Computed values

crystal, system, theory, remark, leading-edge position of the O K-edge XAS at σ_abs = 0.25 Mb [eV], O K-edge absorption centroid position in the 528–548 eV window [eV], O K-edge NEXAFS peak position (1st of 2) [eV], energy of the 2nd of 2 peaks in the O K-edge XANES [eV]
amorphous InGaZnO₄, "O atom (neighbours Ga at 1.95 Å (which has 5 O), In at 2.04 Å (6 O), In at 2.13 Å (6 O)), quenched sample no. 8, free of defects, convolved with a 1 eV broadening function, energies calibrated on the observed peak of ZnO", LAK with a full core hole on r2SCAN geometries, such values missed their lab check; a learned potential made the glass, 531.72, 538.66, 533.8, 538.2